Computed values

clean Ru(0001), reaction HfCpCl3 → Hf(C5H5)Cl2* + Cl* (HfCpCl3 = trichloro(cyclopentadienyl)hafnium) at a full inhibitor layer of acetylacetone (enol) (bound by Hacac → C5H7O2* + ½ H2; 2.5 per nm²), supercell area 1.57 nm², p_gas = 10 Pa by transition-state theory on rev-vdW-DF2//r2SCAN+rVV10 (remark: not checked against measurements; from a constrained structure, not a true saddle; the inhibitors move aside, over an unknown barrier; the product can fall back, so it assumes a further step that takes 1 s; the top may be a constrained point on the way into the layer; with estimated vibrations) -> lg(r_net / s⁻¹) per site, competing pathways excluded, T = 150 °C -13.9, lg(r_net / s⁻¹) per site, competing pathways excluded, T = 250 °C -14.0, lg(r_net / s⁻¹) per site, competing pathways excluded, T = 350 °C -14.1
Cl-terminated α-cristobalite SiO2(101) (4.9 Cl/nm²), reaction aniline → NHPh* + H* (by N-H scission, opening one of the surface's Si-O bonds), supercell area 1.63 nm², p_gas = 10 Pa by transition-state theory on HSE06-D3(BJ)//r2SCAN+rVV10 (remark: r2SCAN+rVV10 missed its lab check on sticking probabilities; the product can fall back, so it assumes a further step that takes 1 s; with estimated vibrations) -> lg(r_net / s⁻¹) per site, competing pathways excluded, T = 150 °C -22.8, lg(r_net / s⁻¹) per site, competing pathways excluded, T = 250 °C -21.2, lg(r_net / s⁻¹) per site, competing pathways excluded, T = 350 °C -20.1, lg(r_net / s⁻¹) per site, competing pathways excluded, T = 450 °C -19.3
TiN(111) + 1 ML O (next-layer N sites) + 1/3 ML H (on O), reaction O-H* + MoCp2H2 → O-MoH2(C5H5)* + CpH (MoCp2H2 = bis(cyclopentadienyl)dihydridomolybdenum), supercell area 0.93 nm², p_gas = 10 Pa by transition-state theory on rev-vdW-DF2//r2SCAN+rVV10 (remark: this method missed its lab check on sticking probabilities; a higher saddle may lie on the way; a lower path may exist; with estimated vibrations) -> lg(r_net / s⁻¹) per site, competing pathways excluded, T = 150 °C -18.8, lg(r_net / s⁻¹) per site, competing pathways excluded, T = 250 °C -15.4, lg(r_net / s⁻¹) per site, competing pathways excluded, T = 350 °C -13.0, lg(r_net / s⁻¹) per site, competing pathways excluded, T = 450 °C -11.3
OH-terminated amorphous Al2O3 (7.2 OH nm⁻²), reaction O-H* + Ru(tmm)(CO)3 → O-Ru(CO)3(tmm·H)* (Ru(tmm)(CO)3 = tricarbonyl(trimethylenemethane)ruthenium) at a full inhibitor layer of aniline (bound by aniline + OH* → C6H6N* + H2O; 4.5 per nm²), supercell area 1.11 nm², p_gas = 10 Pa by transition-state theory on HSE06-D3(BJ)//r2SCAN+rVV10 (remark: not checked against measurements; from a constrained structure, not a true saddle; one patch of a glass that a learned potential made; the final products' energy is unknown; the slab has a lower form; with estimated vibrations) -> lg(r_net / s⁻¹) per site, competing pathways excluded, T = 150 °C -99.6, lg(r_net / s⁻¹) per site, competing pathways excluded, T = 250 °C -80.9, lg(r_net / s⁻¹) per site, competing pathways excluded, T = 350 °C -68.2